First-principles data

the reaction SiFN(CH3)2* → N(CH3)2* + SiF* on Si/Ti-terminated C54-TiSi2(131) (axes a < b < c); optB88-vdW//rev-vdW-DF2 (remark: not checked against measurements); ΔE of reaction with adsorbates at infinite separation 0.33 eV
Ag on 1L 1T-HfSe2 (one adsorbed atom); GGA-PBEsol (remark: the same calculation in r2SCAN+rVV10 missed its lab check on metal adatoms); adsorption energy referenced to the isolated gas-phase atom (negative if bound) -1.749 eV
gaseous RuO2, name: ruthenium dioxide; binary-encounter-Bethe (BEB) theory on G0W0 levels//ωB97X-D3(BJ) (remark: not checked against measurements); total electron ionization cross section at 100 eV 8.64 Å²; total electron ionization cross section at 200 eV 7.36 Å²; total electron ionization cross section at 500 eV 4.59 Å²; total electron ionization cross section at 1000 eV 2.85 Å²
silicon at the coincidence-lattice interface between the (111) face of Cu and the (0001) face of Ti, one solute atom per 0.66 nm², matched at 4:3 surface cells, rotated by 30°, Ti strained by -0.6% and -0.6%; r²SCAN (remark: not checked against measurements; an idealized interface, with no sites tried inside the Ti); minimum segregation energy over all sites, relative to a substitutional site in bulk Cu (negative if bound) -0.41 eV
ZrSSe (Se-Zr-S from the bottom) on ZrSe2 bilayer with both layers on AbC sites, sites lettered from the bottom, anions in capitals, strained to a common lattice; r2SCAN+rVV10 (remark: not checked against measurements); valence band maximum at the Γ point with respect to the top-surface vacuum level -5.853 eV; fraction of the VBM state localized on layer 1 from the bottom 99 %; fraction of the VBM state localized on layer 2 from the bottom 1 %; conduction band edge at M with respect to the vacuum level above the slab -5.147 eV; layer 1 contribution to the CBM (layers counted from the bottom) 56 %; layer 2 contribution to the CBM (layers counted from the bottom) 44 %
H-Si(110) surface with each top Si atom singly terminated, etch step (*Si)(*SiH)2Si(NH2) + H2O(g) → (*Si)(*SiH)Si(NH2)(OH) + *SiH2 (H2O breaking the Si-Si chain bond), 1.25 nm² cell; rev-vdW-DF2//r2SCAN+rVV10 (remark: r2SCAN+rVV10 missed its lab check on barriers); E_act (adsorbed reactants → TS) 2.09 eV; relative TS energy (separated reactants = 0) 1.80 eV; energy barrier for the reverse reaction 1.40 eV
Ga-Zn-O in the amorphous phase (Ga:Zn at. ratio 2:1), Zn atom (bonded to 4 O at 1.85 to 2.06 Å), defect-free, quenched sample 3; r2SCAN with semicore states (remark: such values missed their lab check; a learned potential made the glass); ⁶⁷Zn quadrupole coupling constant (C_Q) -32.1 MHz
hydroxylated beta-Ga2O3 (010) surface with 5.8 terminal and 5.8 bridging OH groups per square nanometre, reaction O-H* + O-Ga(NMe2)2* → (O)2Ga(NMe2)* + HNMe2 (later ligand exchange; following O-H* + Ga(NMe2)3 → O-Ga(NMe2)2* + HNMe2; the grafted Ga is bonded to one O and one OH of the surface), 1.37 nm² cell; RPBE//r2SCAN+rVV10 (remark: r2SCAN+rVV10 missed its lab check on barriers; other bonds change too); transition-state energy relative to an intermediate 0.21 eV; reverse barrier relative to an intermediate state 0.23 eV; maximum uphill energy along the full pathway through desorption, from any state to any later one 0.21 eV
Zr at the metal/ceramic-type coincidence boundary joining Rh(111) to the Si-terminated (111) face of 3C-SiC, one solute atom per 0.75 nm², matched at 4:3 surface cells, rotated by 30°, SiC strained by 0.7% and 0.7%; r²SCAN (remark: this method missed its lab check; an idealized interface, with no sites tried inside the SiC; the conductor would break within itself first; includes a transfer of charge that parted faces wouldn't have); Rice-Wang change in work of separation per solute atom, solute on the SiC fracture surface (negative if embrittling) 2.51 eV; change in work of separation per unit area, solute on the SiC fracture surface 0.54 J m⁻²
I-doped ZnTe (F-43m, 2.8×10²⁰ cm⁻³, 1.56% of Te sites substituted), periodic array of neutral dopants, at the undoped r2SCAN+rVV10 lattice, no spin-orbit coupling; r²SCAN (remark: not checked against measurements; the sampled k-points may miss some valleys); Fermi level position with respect to the conduction band edge (EF − Ec) 0.490 eV
a 6-atom Nb cluster on monolayer 1T-PtSe2, lowest form found, unreacted with the surface; GGA-PBEsol (remark: the same calculation in r2SCAN+rVV10 missed its lab check; a much lower form may have been missed; a larger cell may hold a lower, longer shape; rests on an intact structure that is metastable against reacting with the surface; the flat form isn't level); energy per atom relative to the bulk metal 2.02 eV; fragmentation energy into adsorbed clusters of 3 and 3 atoms 2.31 eV
OH-covered monoclinic HfO2(-111) (2.3 terminal OH nm⁻², 2.3 bridging OH nm⁻²), band of the bend of OH bonded to two Hf (the 2nd highest in wavenumber of 7 such; one mode per cell) at the reacting site before the step O-H* + O-Hf(OH)3* → (O)2Hf(OH)2* + H2O (earlier: HfCl4 binds at O-H and loses Cl as HCl, then H2O replaces the grafted group's Cl with OH, releasing HCl (three times)), 1.3 nm² cell; r2SCAN+rVV10 (remark: such values missed their lab check in r2SCAN+rVV10); harmonic frequency 961 cm-1; harmonic frequency with H replaced by D 693 cm-1
ordered Hf0.5Zr0.5O2 (P-1, #2), point defect Ag_i, an ordered alloy; r2SCAN with HSE06 band edges (remark: a lower state may be missing; less sure for a partly filled d or f shell; the carriers may be the host's own; the host's gap may be too narrow); (+2/+1) charge transition level above the VBM 1.63 eV; (+2/+1) charge transition level below the CBM 3.75 eV; (+1/−1) charge transition level above the VBM 4.57 eV; (+1/−1) charge transition level below the CBM 0.81 eV
cubic gallium phosphide, (Cd_Ga–V_P) defect complex, charge 0, atom: Cd with 3 P at 2.65 to 2.66 Å and 3 Ga at 3.12 to 3.28 Å, part of the defect; PBEsol ΔSCF on r2SCAN geometries (remark: such values missed their lab check, which had only other elements; one k-point can split like atoms by about 0.3 eV); Cd 3d core-level shift with respect to Cd_Ga in the -1 charge state 0.60 eV
O vacancy near the interface of SiO2 on both polar faces of 4H-SiC, 3.1 Å into the amorphous SiO2 from interface 1, the Si face, (0001), of 4H-SiC against SiO2, total charge 0, reaction: Si-Si + NH3 → Si-NH2 + H-Si; RPBE + transition-state theory with a kT/h prefactor (remark: one path at one site in one model; the bonds that change differ from those named; an end point may not be fully relaxed; the products have a lower arrangement; not checked against measurements); log10(k_rev/s⁻¹) with zero-point energy correction at 125 °C -12.8; log10(k_rev/s⁻¹) with zero-point energy correction at 400 °C -2.0
NH2OH binding to [Pt(NH2OH)(H2O)3]²⁺ in water (giving [Pt(NH2OH)2(H2O)2]²⁺ + H2O), ligand, in any protonation state: hydroxylamine; ωB97M-V/SMD//B3LYP-D4 with 12 explicit outer waters (remark: this method missed its lab check; the method's mean absolute error on like measurements is 2.5 log units); log10 of the stability constant at 25 °C 9.0; ΔrG° at 25 °C -51.5 kJ mol⁻¹